compound  space group  case  method  remark  result
Cs2BaSn2S4  C2/m, monoclinic  (010) surface plane, thickness t = 4.1 Å  hybrid DFT (HSE06)  -  E_vac − E_VBM 4.29 eV
RhAgP2O8  C2/m, monoclinic  -  DFT (r2SCAN)  -  net magnetization 0.07 Bohr magnetons per atom
Hf5TaFe4  P4/mmm  (110) surface, 6.6 Å film  PET-OMat-S (machine-learned potential)  -  surface energy 2.02 J/m²
wurtzite ZnSe  P63mc, hexagonal  substitutional Bi impurity at the Se site (BiSe), sublattice concentration 1/18  SCAN+rVV10  doubtful  cell spin magnetic moment 0.000 Bohr magnetons; max. atomic spin moment m_s 0.000 Bohr magnetons
Ti2NbWCu2  P4mm  -  DFT (r2SCAN)  -  ρ 9.217 g/cc; average nearest-neighbor distance 2.656 Å; average nearest-neighbor distance around W (CN = 14) 2.920 Å; average nearest-neighbor distance around Nb (CN = 14) 2.943 Å
TiNi6Ge6  P6/mmm, hexagonal  -  DFT (LDA)  -  net magnetization 0.01 Bohr magnetons per atom
InGeI3  Cmcm, orthorhombic  (110) surface plane, thickness t = 8.3 Å  hybrid DFT (HSE06)  -  computed direct band gap 2.684 eV
Ti6C2N  P42/mnm, tetragonal  -  HSE12s  -  computed band-gap energy 0.00 eV
C15 NbCr2  Fd-3m, cubic  substitutional In impurity at the Nb site (InNb), sublattice concentration 1/8  hybrid DFT (HSE06)  -  DOS near E_F (about ±0.4 eV) 0.538 states/eV per atom
CaIr2SiGe  P4/nmm, tetragonal  (100) surface plane, thickness t = 6.2 Å  hybrid DFT (HSE06)  doubtful: it includes the strain energy of another functional's geometry  surface energy 1.45 J/m²
LaCoAl  Pbcm, orthorhombic  (100) surface plane, thickness t = 5.6 Å  DFT (r2SCAN)  -  surface energy 0.64 J/m²
Rb3KAg2Sb2  Pm, monoclinic  substitutional Ge impurity at the Sb site (GeSb) (site 2 of 2), sublattice concentration 1/8  DFT-PBEsol  -  ΔE_sub 1.68 eV
Ca4Se3  R-3m, rhombohedral  (11-20) surface plane, thickness t = 10.3 Å  DFT-PBEsol  -  surface energy 0.77 J/m²
Y2SnTe4  C2/m, monoclinic  (001) surface plane, thickness t = 20.3 Å  rev-vdW-DF2  doubtful: it includes the strain energy of another functional's geometry  surface energy 0.97 J/m²
Bi2Sb2STe5  Cm, monoclinic  two-dimensional (2D) nanosheet, 2 layers thick  PBE0@PBE  -  computed direct band gap 1.341 eV
NiAs-type AlP  P63/mmc, hexagonal  substitutional Sn impurity at the Al site (SnAl), sublattice concentration 1/36  DFT-PBEsol  -  DOS near E_F (about ±0.4 eV) 0.190 states/eV per atom
YGeS  P4/nmm, tetragonal  (100) surface plane, thickness t = 11.2 Å  r2SCAN+D3(BJ)  -  surface energy 1.39 J/m²
theta-TaN  P-6m2, hexagonal  substitutional Mo impurity at the Ta site (MoTa), sublattice concentration 1/18  r2SCAN+SOC  -  DOS near E_F (about ±0.4 eV) 0.085 states/eV per atom
HfZr2TiN4  P4mm, tetragonal  (110) surface plane, thickness t = 4.5 Å  hybrid DFT (HSE06)  -  computed band-gap energy 0.00 eV
Hf6C3O2  C2/m, monoclinic  -  MACE-MPA-0 (machine-learned potential)  -  volume per atom 13.2 Å^3/atom
VPd14Ga  P4/mmm, tetragonal  neutral Ga-on-Pd antisite defect (Ga_{Pd}) (site 5 of 5), 32-atom supercell, elemental reference states  PET-OMAD-S (machine-learned potential)  -  ΔE_f -1.59 eV
Y3Sc2AlPN5  P1  middle pair  PET-OMat-S (machine-learned potential)  -  pair binding energy (negative = bound) 0.097 eV
NbSn2Se6  C2/m  -  rVV10  -  DOS near E_F (about ±0.4 eV) 0.396 states/eV per atom
Rb2BaCd2SeS3  Cm, monoclinic  -  DFT (r2SCAN)  -  electron effective mass m* 0.30 m₀